DFT results

| Crystal | Space group | Method | Shortest distance from Pb to its first shell of neighbours [Å] | Longest distance from Pb to its first shell of neighbours [Å] |
|---|---|---|---|---|
| In2PbBr2I2 | C2/m | DFT (r2SCAN) | 3.053 | 3.234 |